With PBEsol, we obtain for Sc3HfZr2Ru3Ir3 (space group Imm2) a bulk modulus B of 194 GPa. With PBEsol, we obtain for CaLa2Zn (space group Immm) a bulk modulus B of 33 GPa. With SevenNet-l3i5 (machine-learned potential), we obtain for ScIn5Sb2Te4 (space group P1) a bulk modulus B of 35 GPa. With PET-MAD-S 1.6 (machine-learned potential), we obtain for Ba2SH2 (space group P-3m1) a bulk modulus B of 36 GPa. With PBEsol, we obtain for Ta2V2GaGe (space group C2/m) a bulk modulus B of 201 GPa. With LDA, we obtain for Cs2AlHF4 (space group P4/mmm) a bulk modulus B of 37 GPa. Calculations on Li2TlAsS4 (space group I-42m) with PBEsol yield a bulk modulus B of 31 GPa. Calculations on Ca2Mg3Ga (space group R-3m) with PBEsol yield a bulk modulus B of 35 GPa. With SevenNet-l3i5+D3(BJ) (machine-learned potential), we obtain for Al6NAsSb4 (space group C2) a bulk modulus B of 64 GPa. Calculations on Au2AgZn (space group P4/mmm) with PBEsol yield a bulk modulus B of 143 GPa. With PET-OMat-S (machine-learned potential), we obtain for YFeF6 (space group Fm-3m) a bulk modulus B of 85 GPa. Calculations on MnPt2Al4 (space group R-3m) with MACE-MPA-0 (machine-learned potential) yield a bulk modulus B of 138 GPa. Calculations on HfZr3Se6 (space group R3) with PET-MAD-S 1.6 (machine-learned potential) yield a bulk modulus B of 67 GPa. With HSE06, we obtain for Sc2Co3RhSn2 (space group Fmmm) a bulk modulus B of 106 GPa. With HSE06, we obtain for VHg2Ga (space group P4/mmm) a bulk modulus B of 112 GPa. Calculations on ordered In0.25Al0.5Ga0.25As0.5Sb0.5 (space group Cm) with N12 yield a bulk modulus B of 56 GPa. Calculations on MgSc3In2 (space group P4/mmm) with MACE-MPA-0 (machine-learned potential) yield a bulk modulus B of 58 GPa. With PET-OMat-S (machine-learned potential), we obtain for LaCu3 (space group P63/mmc) a bulk modulus B of 73 GPa. With LDA, we obtain for Cd2Hg2SeTe3 (space group P-4m2) a bulk modulus B of 48 GPa. With r2SCAN, we obtain for GaGe3C3N (space group Pm) a bulk modulus B of 190 GPa. Calculations on Sr2RhAuN (space group P4/mmm) with PET-OMat-S (machine-learned potential) yield a bulk modulus B of 66 GPa. Calculations on BaScAu (space group P4/nmm) with PBEsol yield a bulk modulus B of 42 GPa. Calculations on Ta5AlSi2 (space group I4/mcm) with HSE06 yield a bulk modulus B of 220 GPa. With MACE-MPA-0 (machine-learned potential), we obtain for Zr2MoN3 (space group C2/m) a bulk modulus B of 230 GPa. With EAM (force field), we obtain for Pt4PdNi5 (space group P4/mmm) a bulk modulus B of 201 GPa. Calculations on ZrSe2Cl2 (space group C2/m) with PET-OMAD-S+D3(BJ) (machine-learned potential) yield a bulk modulus B of 33 GPa. With PET-OMat-S (machine-learned potential), we obtain for La3YBi3Sb (space group Amm2) a bulk modulus B of 49 GPa. Calculations on FePt4Pd4 (space group I4/mmm) with PBEsol yield a bulk modulus B of 237 GPa. Calculations on FeCoPt2O6 (space group Cmmm) with SevenNet-l3i5 (machine-learned potential) yield a bulk modulus B of 199 GPa. With rev-vdW-DF2, we obtain for PdSeO3 (space group P21/m) a bulk modulus B of 29 GPa. Calculations on ordered CdTe0.125Se0.5S0.375 (space group Cm) with SevenNet-l3i5 (machine-learned potential) yield a bulk modulus B of 47 GPa. With PBEsol, we obtain for Zr4AsN2S (space group P-6m2) a bulk modulus B of 186 GPa.